Task: estimate the r²SCAN result for Sn4Rh3NiCa2 (P-4m2, tetragonal).
Answer: electrons per atom (filled shells, Sn 5p) 2.9 and band centre from the Fermi level (filled shells, Sn 5p) -3.15 eV

Task: estimate the r²SCAN result for Pt5Ni (C2/m, monoclinic).
Answer: magnetic moment 0.50 μB per atom